Computed values

H_i near the SiO2/Si0.75Ge0.25(110) interface, Si0.75Ge0.25 strained to Si, 0.1 Å into the Si0.75Ge0.25 from interface 2, bonded to 1 O at charge +1, bonded to 1 Si at charge -1, Fermi level at the VBM of Si0.75Ge0.25, against H2 molecules
functional: r2SCAN meta-GGA
remark: one site in one model; not checked against measurements
defect formation energy E_f for q = 0: 1.35 eV
defect formation energy E_f for q = -1: 1.42 eV

YNi2Si2 [No. 139]
functional: RPBE
remark: not checked against measurements
(ħω_p,a)²: 18.7 eV²
(ħω_p,c)²: 32.9 eV²

an isolated pair of neutral B and Mn atoms, lowest electronic state found, spin-unrestricted
functional: scalar-relativistic LDA
remark: unlike r2SCAN's
net number of unpaired electrons at 0.6 Å: 0.00
net number of unpaired electrons at 0.7 Å: 0.00
net number of unpaired electrons at 1.5 Å: 2

F_i defect in amorphous In-Ga-Zn oxide, cation ratio In:Ga:Zn = 1:1:4, fluoride site at q = -1, bond lengths F–Zn 2.02 and 2.07 Å, F–In 2.23 Å, EF at the CBM, relative to ½F2
functional: HSE06 (relaxed in HSE06)
remark: a learned potential made the glass; not checked against measurements; one site in one model
E^f (q = -1): -3.18 eV

wz-AlN:Sc (16.7 at.% of cations) with Sc in unbroken [0001] columns, Al40Sc8N48 cell at zero stress, uniform ferroelectric switching through the h-BN-like structure
functional: DFT (PBEsol)
remark: not checked against measurements
activation barrier for ferroelectric switching: 129.6 meV per formula unit
energy difference between the reversed and initial states at fixed dopant positions: 0.0 meV per formula unit

WO3(001) (monoclinic, clean surface), ordered monolayer of the amine C8H19N (R-NH2 → RNH2*, R = octyl), molecular coverage 1.84 nm⁻², 1 per periodic cell
functional: r2SCAN+rVV10 on rev-vdW-DF2 geometries
remark: not checked against measurements
reaction energy per molecule relative to the uncoated surface and gas-phase molecules (negative = favorable): -2.23 eV

N_O defect in a-Ga-Zn-O (Ga/Zn = 5/1), Ga–O bond distances of 1.85, 1.85 and 1.89 Å at this oxygen site before the defect is introduced
functional: r2SCAN meta-GGA
remark: a learned potential made the glass; not checked against measurements, and a related check on crystals missed; one site in one model
E(-1/+1) - E_VBM: 1.23 eV

w-Al0.67Sc0.33N:(Mg,O) with Mg substituting 8.33% of cations and O substituting 8.33% of anions, 0 GPa, one Al28Sc16Mg4N44O4 quasirandom supercell, lowest of the unconstrained ferroelectric switching paths found, 48 formula units
functional: HSE06 on r2SCAN+rVV10 geometries
remark: not checked against measurements
activation barrier for ferroelectric switching: 55.3 meV per formula unit